Q: What does r2SCAN give for Ca2IrZn7 (P-4m2)?
A: The nearest neighbours (Zn–Zn) is 2.49 Å, the nearest neighbours (Ir–Zn) is 2.52 Å and the nearest neighbours (Ca–Zn) is 3.10 Å.

Task: estimate the r2SCAN result for La2Rh4GeP3 (P-4m2).
Answer: nearest neighbours (Rh–P) 2.39 Å, nearest neighbours (Rh–Ge) 2.43 Å and nearest neighbours (La–Ge) 3.19 Å

Q: What does r2SCAN give for LiZrPdAl (F-43m)?
A: The nearest neighbours (Li–Al) is 2.74 Å, the nearest neighbours (Li–Zr) is 2.74 Å and the nearest neighbours (Zr–Pd) is 2.74 Å.

Q: What does r2SCAN give for Zr5MoZn4 (P4/mmm)?
A: The nearest neighbours (Zr–Mo) is 2.85 Å and the nearest neighbours (Zr–Zn) is 2.89 Å.

Q: What does r2SCAN+rVV10 give for Ba5SnI4 (I4/m)?
A: The nearest neighbours (Ba–Sn) is 3.36 Å and the nearest neighbours (Ba–I) is 3.51 Å.

Task: estimate the r2SCAN result for MgNi4Si2 (I4/mcm).
Answer: nearest neighbours (Ni–Si) 2.30 Å and nearest neighbours (Mg–Ni) 2.71 Å

Q: What does r2SCAN give for ScRuRhSi2 (I-4m2)?
A: The nearest neighbours (Rh–Si) is 2.35 Å, the nearest neighbours (Ru–Si) is 2.35 Å and the nearest neighbours (Sc–Si) is 3.09 Å.

Task: estimate the r2SCAN result for ScAmSe3 (Cmcm).
Answer: nearest neighbours (Sc–Se) 2.63 Å and nearest neighbours (Am–Se) 2.91 Å

Task: estimate the r2SCAN+rVV10 result for CsTl2HgCl5 (I4/mcm).
Answer: nearest neighbours (Hg–Cl) 2.50 Å, nearest neighbours (Tl–Cl) 3.08 Å and nearest neighbours (Cs–Cl) 3.54 Å

Q: What does r2SCAN+rVV10 give for RbYGeS4 (P21/m)?
A: The nearest neighbours (Ge–S) is 2.18 Å, the nearest neighbours (Y–S) is 2.74 Å and the nearest neighbours (Rb–S) is 3.22 Å.

Task: estimate the r2SCAN result for Li3Tb2HoSe6 (C2/m).
Answer: nearest neighbours (Li–Se) 2.83 Å, nearest neighbours (Ho–Se) 2.84 Å and nearest neighbours (Tb–Se) 2.86 Å

Task: estimate the r2SCAN+rVV10 result for GdCuI (C2/m).
Answer: nearest neighbours (Cu–Cu) 2.37 Å, nearest neighbours (Gd–Cu) 2.89 Å and nearest neighbours (Gd–I) 3.18 Å

Task: estimate the r2SCAN+rVV10 result for C24H28B2CaN16O2 (P-1).
Answer: nearest neighbours (O–H) 0.99 Å, nearest neighbours (C–H) 1.08 Å, nearest neighbours (C–N) 1.32 Å, nearest neighbours (B–N) 1.54 Å and nearest neighbours (Ca–O) 2.31 Å

Task: estimate the r2SCAN+U result for CsRa2Co2F9 (R3m).
Answer: nearest neighbours (Co–F) 1.99 Å, nearest neighbours (Ra–F) 2.80 Å and nearest neighbours (Cs–F) 2.98 Å

Q: What does r2SCAN give for La3CuN3 (P4/mmm)?
A: The nearest neighbours (Cu–N) is 1.87 Å and the nearest neighbours (La–N) is 2.49 Å.

Q: What does r2SCAN+rVV10 give for Cs3La2CeS6 (C2/m)?
A: The nearest neighbours (Ce–S) is 2.89 Å, the nearest neighbours (La–S) is 2.91 Å and the nearest neighbours (Cs–S) is 3.51 Å.